First-principles data

With TASK on r²SCAN geometries, we obtain for SnO2 (tetragonal, P42/mnm) with 2.08% Ce occupancy of the Sn site (5.7×10²⁰ cm⁻³) (periodic array of neutral dopants, at the undoped r2SCAN lattice, no spin-orbit coupling) (remark: not checked against measurements) a mean energy of the Ce f level in the conduction band (above the valence band edge) of 3.07 eV, a bottom of the Ce f level in the conduction band (above the valence band edge) of 2.66 eV, a top of the Ce f level in the conduction band (above the valence band edge) of 3.51 eV, a filling of the Ce f level in the conduction band of 0.0 % and a share on Ce of the Ce f level in the conduction band of 92 %.